Calculated properties

Q: What does PBEsol on rescaled r²SCAN geometries give for the interstitial-substitutional H-P pair (P on the Mo site) in cubic Mo (Im3̄m) (108-atom host supercell) (remark: not checked against measurements; may not be converged with the k-mesh; only an order of magnitude, with no vibrational entropy)?
A: The common logarithm of the equilibrium pair formation constant at 100 °C (pairs over the product of unbound solutes, each normalised per host atom, at infinite dilution) is 1.9 and the common logarithm of the equilibrium pair formation constant at 400 °C (pairs over the product of unbound solutes, each normalised per host atom, at infinite dilution) is 1.6.

Task: estimate the RPBE on rescaled r²SCAN geometries result for the Zr-Cl complex formed by replacing two Cu atoms with one Zr and one Cl in cubic Cu (Fm3̄m) (108-atom host supercell) (remark: not checked against measurements; only an order of magnitude, with no vibrational entropy).
Answer: common logarithm of the equilibrium pair formation constant at 100 °C (pairs over the product of unbound solutes, each normalised per host atom, at infinite dilution) 5.2 and common logarithm of the equilibrium pair formation constant at 400 °C (pairs over the product of unbound solutes, each normalised per host atom, at infinite dilution) 3.4

Task: estimate the r²SCAN result for the O-P pair (interstitial O and P on Ru's site) in Ru (P63/mmc) (96-site supercell) (remark: not checked against measurements; only an order of magnitude, with no vibrational entropy).
Answer: common logarithm of the equilibrium pair formation constant at 100 °C (pairs over the product of unbound solutes, each normalised per host atom, at infinite dilution) 19.4 and common logarithm of the equilibrium pair formation constant at 400 °C (pairs over the product of unbound solutes, each normalised per host atom, at infinite dilution) 11.1